DFT results

PBEsol ΔSCF on r2SCAN+rVV10 geometries predicts that a Si atom (bonded to 3 Cl and Si, and to O of the surface) of intact adsorbed Si2Cl6 on bare MgO(100) (coverage 0.71 per nm²) (remark: its lab check passed, but had no case like this; a bond of the surface opens) has a BE(Si 2p3/2) relative to E_vac of the surface prior to adsorption (single-line experimental calibration) of 106.99 eV.
r2SCAN ΔSCF on r2SCAN+rVV10 geometries predicts that a surface Si atom (bonded to 4 Si and Cl; 2.9 Å below the adsorbate-free surface's top heavy atom) beside intact adsorbed imidazole on (2×1)-reconstructed Si(100) surface with each dimer atom capped by one Cl (θ = 0.85 nm⁻²) (remark: a bond of the surface opens) has a BE(Si 2p3/2) relative to E_vac of the surface prior to adsorption (single-line experimental calibration) of 105.23 eV, a ΔE_B(Si 2p3/2) relative to the substrate line of 0.31 eV, an initial-state contribution to the Si 2p3/2 core-level shift relative to the substrate peak of 0.28 eV and a Si 2p3/2 final-state shift vs. the substrate line of 0.03 eV.